Simulation summary

r2SCAN+rVV10 predicts that CuIrTe4 (space group C2/m) has an avg. Bader vol. (Cu) of 14.4 Å^3, an avg. Bader vol. (Ir) of 20.2 Å^3 and an avg. Bader vol. (Te) of 27.8 Å^3.